First-principles data

| Formula | Space group | Theory | Result | experiment |
|---|---|---|---|---|
| GeS2SbY2 | P-4m2 | DFT-PBEsol | density 5.65 g/cm³; total DOS at the Fermi energy 0.31 per eV per atom | - |
| Hg2IInSe3 | P21 | r2SCAN+rVV10 | density 6.82 g/cm³; cohesive energy (E_coh) 2.38 eV/atom | - |
| AgLuPb | P63mc | DFT-r2SCAN | density 11.35 g/cm³; decomposition energy ΔE_d (compound minus competing phases) -38 meV atom⁻¹; cohesive energy (E_coh) 3.72 eV/atom; total DOS at the Fermi energy 0.14 per eV per atom | - |
| AlHgS2 | C2/m | r2SCAN+D4 | density 5.13 g/cm³; decomposition energy ΔE_d (compound minus competing phases) 24 meV atom⁻¹ | - |
| CLuTa | R3m | r2SCAN+rVV10 | density 12.63 g/cm³; cohesive energy (E_coh) 7.34 eV/atom; total DOS at the Fermi energy 0.618 per eV per atom | - |
| Ac3InN | Pm-3m | DFT-PBEsol | density 9.15 g/cm³; total DOS at the Fermi energy 0.47 per eV per atom | - |
| AcCuPb | P63/mmc | DFT-r2SCAN | density 9.77 g/cm³; cohesive energy (E_coh) 3.91 eV/atom; total DOS at the Fermi energy 0.13 per eV per atom | - |
| CCdN2 | R-3m | rev-vdW-DF2 | density 4.77 g/cm³; decomposition energy ΔE_d (compound minus competing phases) 64 meV atom⁻¹ | - |
| HI | P213 | r2SCAN+rVV10 | density 3.62 g/cm³; cohesive energy (E_coh) 1.87 eV/atom | HI (phase not stated): density = 3.58 g/cm³ (corrected to 0 K) |
| AsPtSr | I41md | DFT-r2SCAN | density 8.54 g/cm³; decomposition energy ΔE_d (compound minus competing phases) -95 meV atom⁻¹; cohesive energy (E_coh) 4.61 eV/atom; total DOS at the Fermi energy 0.36 per eV per atom | - |
| BiIBrCl | Pnma | r2SCAN+D3 | density 5.09 g/cm³ | - |
| ZrOS | Pnma | r2SCAN+rVV10 | density 4.60 g/cm³; decomposition energy ΔE_d (compound minus competing phases) 75 meV atom⁻¹; cohesive energy (E_coh) 6.74 eV/atom | ZrOS (phase not stated): density = 4.87 g/cm³ |